Computed values

gaseous SiH3(Me-amd), name: (N,N'-dimethylacetamidinato)silane; ωB97X-D3(BJ); zero-point energy: 4.316 eV
gaseous Sn(OtBu)⁺, singlet, cation of: (tert-butoxo)tin; ωB97X-D3(BJ); zero-point energy: 3.425 eV
gaseous Si(OtBu)2⁺, doublet, cation of: bis(tert-butoxo)silicon; ωB97X-D3(BJ); zero-point energy: 6.911 eV
gaseous SiF2I, name: difluoroiodosilyl radical; ωB97X-D3(BJ); zero-point energy: 0.180 eV
gaseous PH2Cl⁺, doublet, cation of: chlorophosphine; ωB97X-D3(BJ); zero-point energy: 0.511 eV
gaseous Al(iPr)Cl⁺, singlet, cation of: chloro(isopropyl)aluminium; ωB97X-D3(BJ); zero-point energy: 2.604 eV
gaseous NHBr2, name: dibromoamine; ωB97X-D3(BJ); zero-point energy: 0.448 eV
gaseous Ti(SiCl3)Cl3⁺, doublet, rearranged, cation of: trichloro(trichlorosilyl)titanium; ωB97X-D3(BJ); zero-point energy: 0.313 eV; lowest harmonic wavenumber: 11 cm-1; highest harmonic wavenumber: 722 cm-1
gaseous CrF⁺, quintet, cation of: chromium monofluoride; ωB97X-D3(BJ); zero-point energy: 0.050 eV; harmonic wavenumber: 801 cm-1
gaseous GeH3(SH)⁻, doublet, anion of: (sulfanyl)germane; ωB97X-D3(BJ) (remark: the ion is at best metastable); zero-point energy: 0.772 eV; lowest harmonic wavenumber: 146 cm-1; highest harmonic wavenumber: 2751 cm-1
gaseous Ni(NH3)⁻, doublet, in loosely held pieces, anion of: amminenickel; ωB97X-D3(BJ); zero-point energy: 0.958 eV; lowest harmonic wavenumber: 66 cm-1; highest harmonic wavenumber: 3584 cm-1
gaseous SeH(SH)⁻, doublet, anion of: hydrido(sulfanyl)selenium; ωB97X-D3(BJ); zero-point energy: 0.398 eV
gaseous SiF3(NEtMe)⁺, doublet, cation of: (ethylmethylamino)trifluorosilane; ωB97X-D3(BJ); zero-point energy: 3.277 eV
gaseous AlCl2(NiPr2), name: dichloro(diisopropylamido)aluminium; ωB97X-D3(BJ); zero-point energy: 5.455 eV
gaseous InH, name: indium monohydride; ωB97X-D3(BJ); zero-point energy: 0.093 eV; harmonic wavenumber: 1502 cm-1
gaseous GeF4(OMe2), name: (dimethyl ether)tetrafluorogermanium; ωB97X-D3(BJ); zero-point energy: 2.537 eV